Calculations on an O atom (bonded to 2 In and 1 Ga; 3.03 Å from the defect) at interstitial H (charge +1; as a hydroxyl; nearest metals In at 2.5 Å, In at 2.7 Å, In at 2.7 Å, Zn at 2.7 Å and Ga at 2.7 Å) in a-InGaZnO4 (cooling rate 3 K/ps) with HSE06 on r2SCAN geometries (remark: such values missed their lab check; a learned potential made the glass) yield a ¹⁷O NMR quadrupolar coupling parameter C_Q of 5.95 MHz.